[GGA-PBEsol] AcPd3 [Pm-3m]: square-wire resistivity ρ (w = 8 nm, T = 300 K) = 18.9 μΩ-cm